DFT results

We ran harmonic transition-state theory on RPBE//rev-vdW-DF2 on the reaction Ru(C2H5)Cp(CO)2* → RuCp(CO)2* + C2H5* on Ru(0001) precovered with 10.1 O per nm² (1.59 nm² of surface per periodic cell) (remark: may be too fast, as any rise to the separated fragments isn't counted; the reactant is unbound in this method, so this means little) and found that its log10 k_fwd (s⁻¹) at 200 °C is 13.0, its log10 k_fwd (s⁻¹) at 300 °C is 13.1 and its log10 k_fwd (s⁻¹) at 400 °C is 13.1.
We ran r2SCAN+rVV10 on a short-circuited Ru(0001)/Hf0.5Zr0.5O2(111)/Ru(0001) capacitor with a polar Pca2_1 film (6 cation planes thick, ordered alloy, hcp Ru strained to fit the film, abrupt single-domain model, polarization counted from cubic fluorite, with 1/2 O added for each outermost cation at its top interface, polarized toward the top interface, planes counted from the interface that the polarization points away from) (remark: not checked against measurements) and found that its average cation charge from Bader analysis in cation layer 1 is 2.58 e, its average cation charge from Bader analysis in cation layer 2 is 2.67 e, its average cation charge from Bader analysis in cation layer 3 is 2.67 e, its average cation charge from Bader analysis in cation layer 4 is 2.67 e, its average cation charge from Bader analysis in cation layer 5 is 2.67 e and its average cation charge from Bader analysis in cation layer 6 is 2.62 e.
We ran r2SCAN+rVV10 on one Xe atom in phosphosilicate glass with one P to eight Si (modelled as Si32P4O74) (at one cell's bottleneck, in a ring of 9 Si, 1 P and 10 O atoms, centred 2.3 Å from the nearest atom of the undisturbed glass, closest contact Xe to O 2.79 Å, at the transition state) (remark: the glass is a bond-switching model) and found that its Bader topological charge of Xe is 0.07 e, its largest single-atom displacement of the glass network is 0.84 Å and its glass strain energy is 1.26 eV.
When Hf(OMe)4 adsorbed on amorphous SiO2 with 4.1 F per nm² (associative (non-dissociative) adsorption at 0.69 nm⁻²) is calculated with r2SCAN+rVV10 (remark: not checked against measurements; one small patch, and a learned potential made the glass; counts from the monomer, though the vapour can be largely dimers; the surface is metastable, as it has a lower form; at best metastable, as a reacted form is lower in r2SCAN+rVV10), the electronic adsorption energy ΔE_ads, exothermic negative is -1.31 eV.